{"compound": "AsGaIn₂P₂", "space_group": "Imm2, #44", "method": "DFT (PBE)", "calculated energy gap [eV]": 0.75}
{"compound": "Hf2TiC3", "space_group": "P-3m1", "system": "(10-10) surface, 11.1 Å film", "method": "r2SCAN meta-GGA", "E_surf [J/m²]": 4.13}
{"compound": "Hg2SeTe", "space_group": "P3m1", "system": "(11-20) surface, 9.1 Å film", "method": "HSE06 hybrid DFT", "valence band maximum below the vacuum level [eV]": 5.79}
{"compound": "Mg5Se2Te3", "space_group": "C2/m", "system": "(100) surface, 4.6 Å film", "method": "r2SCAN meta-GGA", "calculated minimum vertical band gap [eV]": 2.245}
{"compound": "HO₂Sc", "space_group": "Cmc2₁, #36", "system": "freestanding sheet, 1 layer", "method": "r²SCAN+D3(BJ)", "valence band maximum below the vacuum level [eV]": 5.42}
{"compound": "C₂MoTi(112̄0) slab", "space_group": "P6̄m2, #187", "system": "7.1 Å film", "method": "DFT (PBE)", "remark": "doubtful: it includes the strain energy of another functional's geometry", "E_surf [J/m²]": 2.09}
{"compound": "NbVP2", "space_group": "Imm2", "method": "PET-MAD-S 1.6 (machine-learned potential)", "mean atomic volume [Å^3/atom]": 14.6}
{"compound": "MoS₅SeW₂", "system": "Br_S center (site 4 of 5) in a sheet, 1 in 15", "method": "DFT (PBE)", "total spin magnetic moment of the cell [μB]": 1, "largest on-site spin moment [μB]": 0.363}
{"compound": "CdMgO₆Zn₄", "space_group": "Cm, #8", "method": "DFT (PBE)", "calculated energy gap [eV]": 0.82}
{"compound": "CN₂Ti₃", "space_group": "P3̄m1, #164", "system": "neutral V_C center, 24-atom cell, from the pure elements", "method": "revPBE", "remark": "doubtful: it includes the strain energy of another functional's geometry", "E_f [eV]": 0.96}
{"compound": "ordered Sn₀.₅Ge₀.₅O₂", "space_group": "Cmmm, #65", "system": "neutral V_O center (next to 1 Ge and 2 Sn), 24-atom cell, from the pure elements", "method": "DFT (PBEsol)", "E_f [eV]": 3.88}
{"compound": "Zr2NbMoN4", "space_group": "Pmm2", "system": "Ta substituting for Nb, 1 in 4", "method": "r²SCAN+rVV10", "energy of substitution [eV]": 0.22}